triclinic Ba2HfZrSi2O10 (#2) was studied in DFT-HSE06 (remark: doubtful: the cell and its end members may not have kept one structure), where its enthalpy of mixing ΔH_mix from the C2/c end members BaHfSiO5 and BaZrSiO5 equals -0.154 meV per atom.